{"compound": "cubic diamond (C)", "system": "substitutional rhenium impurity (ReC), charge +1, spin 1, about Td symmetry, nucleus: C with 4 C at 1.51 to 1.56 Å, 2.59 Å from the atom with the most spin, mean of 12 alike", "method": "r2SCAN on HSE06 geometries", "remark": "in a test radical the isotropic part was over 25% off the all-electron value", "isotropic ¹³C hyperfine coupling a [MHz]": 21.9, "axial ¹³C hyperfine coupling b (A∥ = a + 2b) [MHz]": 2.17}